Q: What does ωB97M-V/SMD//B3LYP-D4 give for Si-H bond scission in Si(SiH3)F2-H by OH⁻ and N(CH3)4⁺ in aqueous solution (model of silicon) (3 further explicit waters, etchant at 1 mol/L, its parts already together, associative path) (remark: this method missed its lab check; the change with temperature is unreliable; another path, with a much lower barrier, may be taken instead)?
A: The Gibbs energy barrier at 80 °C (largest rise from the reactants or any minimum reached first) is 66.0 kJ/mol and the log10 of the Eyring rate per bond in s⁻¹ (80 °C, 1 mol/L of preassociated etchant) is 3.1.

Task: estimate the ωB97X-D3(BJ) result for the transition state of the gas-phase silylation Ti(N(CH3)2)4 + SiH2Cl2 → Ti(N(CH3)2)3(SiHCl2) + HN(CH3)2 (singlet path, step 1 of 2).
Answer: H-N distance (bond that the reaction forms) 1.33 Å and H-N Mayer bond order (bond that the reaction forms) 0.30